{"compound": "tetragonal BaGaAl", "space_group": "#129", "system": "(100) face, film 8.9 angstroms in thickness", "method": "PBEsol+D3(BJ)", "remark": "doubtful: it includes the strain energy of another functional's geometry", "surface formation energy [J m⁻²]": 1.07}
{"compound": "rhombohedral In5N4P", "space_group": "#160", "system": "(11-20) face, film 7.2 angstroms in thickness", "method": "DFT-HSE06", "remark": "doubtful: it includes the strain energy of another functional's geometry", "surface formation energy [J m⁻²]": 0.92}
{"compound": "orthorhombic Nb8Ir", "space_group": "#69", "system": "(010) face, film 9.7 angstroms in thickness", "method": "DFT-r2SCAN", "surface formation energy [J m⁻²]": 2.80}
{"compound": "tetragonal BaCaPt", "space_group": "#129", "system": "(101) face, film 12.2 angstroms in thickness", "method": "DFT-r2SCAN", "surface formation energy [J m⁻²]": 0.64}
{"compound": "delta-Pd2Al3", "system": "(11-20) face, film 4.2 angstroms in thickness", "method": "optPBE-vdW", "surface formation energy [J m⁻²]": 1.36}
{"compound": "tetragonal Pd5Ag4Zn", "space_group": "#123", "system": "(110) face, film 4.0 angstroms in thickness", "method": "DFT-HSE06", "remark": "doubtful: it includes the strain energy of another functional's geometry", "surface formation energy [J m⁻²]": 1.15}
{"compound": "tetragonal Hf2CoN2", "space_group": "#139", "system": "(001) face, film 11.6 angstroms in thickness", "method": "rMS-RPBEl", "remark": "doubtful: it includes the strain energy of another functional's geometry", "surface formation energy [J m⁻²]": 1.29}
{"compound": "Ti2Mo3", "space_group": "R-3m", "system": "(11-20) surface, 8.8 Å film", "method": "BEEF-vdW", "remark": "doubtful: it includes the strain energy of another functional's geometry", "surface formation energy [J m⁻²]": 2.42}
{"compound": "BaMg2FeH8", "space_group": "P-3m1", "system": "(10-10) surface, 3.9 Å film", "method": "DFT-PBEsol", "surface formation energy [J m⁻²]": 0.55}
{"compound": "tetragonal ZrTa5Nb4", "space_group": "#123", "system": "(110) face, film 9.3 angstroms in thickness", "method": "PET-MAD-S 1.6 (machine-learned potential)", "surface formation energy [J m⁻²]": 2.24}
{"compound": "tetragonal CaAuAl", "space_group": "#129", "system": "(100) face, film 19.3 angstroms in thickness", "method": "DFT-HSE06", "remark": "doubtful: it includes the strain energy of another functional's geometry", "surface formation energy [J m⁻²]": 0.94}
{"compound": "orthorhombic Sc2In2GaN5", "space_group": "#71", "system": "(010) face, film 4.6 angstroms in thickness", "method": "DFT-PBEsol", "surface formation energy [J m⁻²]": 0.94}